DFT results

r2SCAN+rVV10 gives the reaction O-TiCl3* + H2O → O-TiCl2(OH)* + HCl (co-reactant's ligand exchange; following O-H* + TiCl4 → O-TiCl3* + HCl; the grafted Ti is bonded to two O and one OH of the surface) on Ta2O5 (amorphous, OH coverage 4.7 nm⁻²) (lateral cell size 1.27 nm²) (remark: one patch of a glass that a learned potential made) a top of the slab's occupied states referenced to vacuum before the step of -7.73 eV, a slab LUMO energy relative to vacuum before the reaction step of -4.62 eV, a highest occupied level of the slab relative to the vacuum level after the reaction and removal of any gaseous product of -7.74 eV and a slab LUMO energy relative to vacuum after the reaction step (any gaseous product removed) of -4.46 eV. r2SCAN+rVV10 predicts that the etch step (*Ge)(*GeH)2GeCl + HF(g) → (*Ge)(*GeH)GeClF + *GeH2 (HF breaking the Ge-Ge chain bond) on Ge(110), with one H on each top Ge atom (1.36 nm² cell) (remark: its k-points omit Γ, so the gap may be too wide) has a highest occupied orbital energy of the initial slab on the absolute vacuum scale of -5.20 eV and a lowest unoccupied level of the slab relative to the vacuum level before reaction of -3.08 eV. r2SCAN+rVV10 gives the reaction Si-O-H* + SiMe3(NMe2) → Si-O-SiMe3* + HNMe2 (next cycle's ligand exchange; following O-H* + SiCl4 → O-SiCl3* + HCl and then O-SiCl3* + H2O → O-SiCl2(OH)* + HCl and then O-SiCl2(OH)* + H2O → O-SiCl(OH)2* + HCl and then O-SiCl(OH)2* + H2O → O-Si(OH)3* + HCl; the grafted Si is bonded to one O of the surface) on (101) surface of α-cristobalite SiO2 with 4.9 Q³ silanols per nm² (lateral cell size 1.63 nm²) a highest occupied level of the slab relative to the vacuum level after the reaction and removal of any gaseous product of -7.21 eV, a slab LUMO energy relative to vacuum after the reaction step (any gaseous product removed) of -1.56 eV and an outward dipole moment change Δμ per cell after the reaction step, relative to the surface before it, excluding any gas-phase product of -0.16 e Å. r2SCAN+rVV10 gives a neutral S atom on N's site in bare AlN(11-20) (lateral cell size 1.07 nm²) (remark: its k-points omit Γ, so the gap may be too wide; the reference has a trapped carrier, so it depends on that one's depth) a highest occupied level of the slab (with S in the third atomic layer, relative to vacuum) of -3.39 eV, a lowest unoccupied level of the slab (with S in the third atomic layer, relative to vacuum) of -2.49 eV, a highest occupied level of the slab (with S in the fourth atomic layer, relative to vacuum) of -3.35 eV and a lowest unoccupied level of the slab (with S in the fourth atomic layer, relative to vacuum) of -2.51 eV. r2SCAN+rVV10 predicts that the reaction SiH2Cl2 → SiH2Cl* + Cl* (dissociative adsorption) on unpassivated Si(100) with a p(2×2) buckled-dimer reconstruction (lateral cell size 1.18 nm²) (remark: its k-points omit Γ, so the gap may be too wide) has a top of the slab's occupied states referenced to vacuum before the step of -5.35 eV and a slab LUMO energy relative to vacuum before the reaction step of -4.90 eV. r2SCAN+rVV10 predicts that the reaction O-H* + BEt3 → O-BEt2* + C2H6 (first ligand exchange) on hydroxylated α-Al2O3(0001), with 15.3 bridging OH per nm² (1.37 nm² cell) has a top of the slab's occupied states referenced to vacuum before the step of -5.57 eV and a slab LUMO energy relative to vacuum before the reaction step of -0.60 eV. r2SCAN+rVV10 gives the etch step (*Ge)2(*SiH)Ge• + Br2(g) → (*Ge)2(*SiH)GeBr + Br(g) (the dangling bond taking Br from Br2) on H/Si0.5Ge0.5(100)-(2×1) at a coverage of one H on each dimer atom (1.22 nm² slab model) (remark: its k-points omit Γ, so the gap may be too wide; one random arrangement of the alloy) a highest occupied orbital energy of the initial slab on the absolute vacuum scale of -4.99 eV and a lowest unoccupied level of the slab relative to the vacuum level before reaction of -4.10 eV. r2SCAN+rVV10 predicts that the etch step (*N)2SiF2 + CH3F(g) → (*N)SiF3 + *N(CH3) (CH3F breaking the Si-N back bond; once the site has reacted with 1 HF; the site also has a dative bond to *NH2) on β-Si3N4(0001) with a mixed termination of 6.0 NH and 6.0 F per nm² (1.50 nm² slab model) (remark: one edge is a state of the slab's back) has a highest occupied orbital energy of the initial slab on the absolute vacuum scale of -6.47 eV and a lowest unoccupied level of the slab relative to the vacuum level before reaction of -1.86 eV. r2SCAN+rVV10 gives the etch step (*C)3Si• + COF2(g) → (*C)3SiF + COF(g) (the dangling bond taking F from COF2) on H-covered 4H-SiC(0001) with one adatom bound to each topmost Si (0.98 nm² slab model) (remark: on the hexagonally stacked one of this polytype's two terraces) a highest occupied energy level of the slab relative to vacuum after the reaction step and removal of any gaseous product of -6.31 eV, a lowest unoccupied energy level of the slab relative to vacuum after the reaction step and removal of any gaseous product of -3.49 eV and an outward surface dipole change per cell from before to after the step, with any gas-phase product removed of -0.10 e Å. r2SCAN+rVV10 gives a neutral Sn atom on Al's site in bare AlN(11-20) (lateral cell size 1.07 nm²) (remark: its k-points omit Γ, so the gap may be too wide; the reference has a trapped carrier, so it depends on that one's depth) a highest occupied level of the slab (with Sn in the third atomic layer, relative to vacuum) of -3.43 eV, a lowest unoccupied level of the slab (with Sn in the third atomic layer, relative to vacuum) of -2.55 eV, a highest occupied level of the slab (with Sn in the fourth atomic layer, relative to vacuum) of -3.26 eV and a lowest unoccupied level of the slab (with Sn in the fourth atomic layer, relative to vacuum) of -2.62 eV. r2SCAN+rVV10 predicts that the etch step (*NH)2(*O)SiF + H2O(g) → (*NH)2SiF(OH) + *OH (H2O breaking the Si-O back bond) on amorphous Si2N2O with 1.7 NH2, 3.4 OH and 3.4 NH per nm² (at the Si that starts bonded to F at 1.59, O at 1.64, N at 1.69 and N at 1.71 Å, whose 1.64 Å bond breaks, 1.18 nm² cell) (remark: one patch of a glass that a learned potential made; one site of one small amorphous model; the surface is metastable, as it has a lower form) has a highest occupied orbital energy of the initial slab on the absolute vacuum scale of -5.53 eV, a lowest unoccupied level of the slab relative to the vacuum level before reaction of -1.09 eV, a change Δp in the outward component of the cell's electric dipole moment from the starting surface to the activated complex of -0.04 e Å and a Hirshfeld charge of the reacting Si in the TS of 0.53 e. r2SCAN+rVV10 predicts that the reaction OH* + MeOH → OMe* + H2O (surface group's replacement) on InGaZnO4 (amorphous, OH coverage 6.9 nm⁻²) (lateral cell size 1.16 nm²) (remark: one patch of a glass that a learned potential made) has a highest occupied level of the slab relative to the vacuum level after the reaction and removal of any gaseous product of -5.84 eV, a slab LUMO energy relative to vacuum after the reaction step (any gaseous product removed) of -3.94 eV and an outward dipole moment change Δμ per cell after the reaction step, relative to the surface before it, excluding any gas-phase product of 0.04 e Å.